First-principles data

optB88-vdW predicts that NaSrSb (F-43m) has a cell volume per atom of 36.5 Å3/atom.